DFT results

When interstitial Cr in zinc-blende BP (F-43m) (neutral) is calculated with r²SCAN, the on-site force constant of Cr (in any direction) is 25.3 eV/Å².
When chromium substituting for carbon (CrC) in 3C-SiC (q = +1, 3 unpaired spins, Cr relaxed into an interstitial-vacancy-like geometry) is calculated with GGA-PBEsol, the on-site force constant of Cr (softest direction) is 12.4 eV/Å², the on-site force constant of Cr (intermediate direction) is 27.3 eV/Å² and the on-site force constant of Cr (stiffest direction) is 27.3 eV/Å².